At the ωB97M-V//ωB97X-D3(BJ) level, gaseous Te(OEt)2 (name: diethoxotellurium) shows a proportion of Te 5p character in the vertically ionised molecular orbital of 88 %, a proportion of O 2p character in the vertically ionised molecular orbital of 8 % and a r_rms (ionized orbital, vertical ionization) of 1.7 Å.